Within r²SCAN on HSE06 geometries, Cr on Ga's site in wurtzite GaN (P63mc) (charge +1, spin 1, about C3v symmetry, nucleus: Ga with 4 N at 1.94 to 1.96 Å, 6.07 Å from the atom with the most spin, mean of 6 alike) (remark: the isotropic part lacks core polarization; in a test radical the isotropic part was over 25% off the all-electron value) is found to have a gallium-69 contact hyperfine constant of 1.01 MHz and a dipolar hyperfine coupling T(⁶⁹Ga) (A∥ = A_iso + 2T) of 0.08 MHz.
Within HSE06 hybrid DFT, N on O's site next to N on O's site in beta-Ga2O3 (C2/m) (charge -1, spin 1/2, on the O site with 3 Ga at a mean 1.87 Å and the O site with 3 Ga at a mean 1.87 Å, about C2h symmetry, nucleus: Ga with 1 N at 1.85 Å and 3 O at 1.85 to 1.88 Å, 1.85 Å from the atom with the most spin, mean of 4 alike) (remark: this charge is never the stable one; the isotropic part lacks core polarization) is found to have a gallium-69 contact hyperfine constant of -84.1 MHz and a dipolar hyperfine coupling T(⁶⁹Ga) (A∥ = A_iso + 2T) of 2.33 MHz.
Ga-site Mn in IGZO (P2/m) (Ga and Zn ordered in rows, charge +2, spin 1, about Cs symmetry, nucleus: Ga with 5 O at 1.85 to 2.09 Å, 3.35 Å from the atom with the most spin, mean of 2 alike) was studied in PBEsol on HSE06 geometries (remark: the isotropic part lacks core polarization), where its gallium-69 contact hyperfine constant equals 8.62 MHz and its dipolar hyperfine coupling T(⁶⁹Ga) (A∥ = A_iso + 2T) equals 0.49 MHz.
Within r²SCAN on HSE06 geometries, a vacancy of As in zinc-blende GaAs (F-43m) (charge +2, spin 1/2, about C3v symmetry, nucleus: Ga with 4 As at 2.45 to 2.48 Å, 3.82 Å from the atom with the most spin, mean of 3 alike) (remark: this charge is never the stable one; the isotropic part lacks core polarization; in a test radical the isotropic part was over 25% off the all-electron value) is found to have a gallium-69 contact hyperfine constant of 18.1 MHz and a dipolar hyperfine coupling T(⁶⁹Ga) (A∥ = A_iso + 2T) of 1.86 MHz.